DFT results

Han purple (CuBaSi2O6) (I4/mmm), (001) slab by r2SCAN+U (remark: may be polar) => surface formation energy 1.41 J/m^2
La2Tm3Ru2 (C2/c), (10-1) surface by PBEsol => surface formation energy 1.06 J/m^2